First-principles data

Formula, Space group, Method, Result
Ta2In2C, R-3m, DFT (PBEsol), elastic constant C33 286.1 GPa; elastic constant C44 63.67 GPa; Poisson's ratio (Hill average) 0.273; longitudinal speed of sound in a polycrystal 4.588 km/s; transverse speed of sound in a polycrystal 2.563 km/s; elastic Debye temperature 329.4 K
As2SeTe2, R-3m, optB88-vdW, elastic constant C33 35.48 GPa; elastic constant C44 16.39 GPa; Poisson's ratio (Hill average) 0.244